rocksalt calcium monoselenide
functional: r2SCAN
formation energy: -2.33 eV per atom
measured: formation enthalpy -88 kcal/mol (298 K)

Sc2PCl2 (P-3m1)
functional: r2SCAN
formation energy: -2.11 eV per atom

AgAlSe4Si (I-4)
functional: r2SCAN+rVV10
formation energy: -0.62 eV per atom

CaInNSr (Cmcm)
functional: r2SCAN
formation energy: -0.77 eV per atom

Cu4MnTe4 (P-3m1)
functional: r2SCAN
formation energy: -0.14 eV per atom

Pb11CuSn4Te16 (P1)
functional: HSEsol
formation energy: -0.36 eV per atom

Hf2Sb3Zn (P-4m2)
functional: r2SCAN
formation energy: -0.45 eV per atom

Dy2PtSn (P2_1/m)
functional: r2SCAN+rVV10
formation energy: -1.14 eV per atom

HfSe2 (R-3m)
functional: r2SCAN+rVV10
formation energy: -1.52 eV per atom

La3ScO6 (R-3)
functional: r2SCAN+rVV10
formation energy: -3.77 eV per atom

CaCd15Hg16O32 (C2/m)
functional: r2SCANh
formation energy: -0.90 eV per atom

As2Ge2Hf3Pd4 (Immm)
functional: r2SCAN
formation energy: -0.71 eV per atom

Ti15VN8 (Imm2)
functional: r2SCAN
formation energy: -1.43 eV per atom

MoPd4 (R-3m)
functional: r2SCAN
formation energy: -0.02 eV per atom

Rh2WZn (P4/mmm)
functional: r2SCAN
formation energy: -0.35 eV per atom

beta-AsLiSe2
functional: r2SCAN
formation energy: -0.64 eV per atom

BaCaI4 (P2/c)
functional: r2SCAN+rVV10
formation energy: -1.93 eV per atom

BeRu2Ta (Fm-3m)
functional: r2SCAN
formation energy: -0.41 eV per atom

Cd4CuSe5 (I-4m2)
functional: r2SCAN+rVV10
formation energy: -0.57 eV per atom

Hg4STe3 (P-4m2)
functional: r2SCAN+rVV10
formation energy: -0.15 eV per atom

Ni2YZr (P2_1/m)
functional: r2SCAN
formation energy: -0.41 eV per atom

LiSbSe3Sn (P3m1)
functional: r2SCAN+rVV10
formation energy: -0.61 eV per atom

CaPtSi (P21/c)
functional: r2SCAN
formation energy: -1.05 eV per atom

L21 Fe2GeMn
functional: r2SCAN
formation energy: 0.01 eV per atom

In3S2Sb (Pmn2_1)
functional: r2SCAN+rVV10
formation energy: -0.44 eV per atom

strontium tellurate (P2_1/c)
functional: r2SCAN+rVV10
formation energy: -2.02 eV per atom

Mo4Nb2W3 (I4/mmm)
functional: r2SCAN
formation energy: -0.09 eV per atom

Mo3Si4Y2 (P2_1/c)
functional: r2SCAN
formation energy: -0.69 eV per atom

As32Be15CrSi16 (I-4)
functional: r2SCAN
formation energy: -0.27 eV per atom

AgCa2Cl2O2 (I4/mmm)
functional: r2SCAN+rVV10
formation energy: -2.12 eV per atom

Co3FeGe (R-3m)
functional: r2SCAN
formation energy: -0.13 eV per atom

PrLu8Y7O16(O2)8 (Cm)
functional: r2SCAN
formation energy: -3.19 eV per atom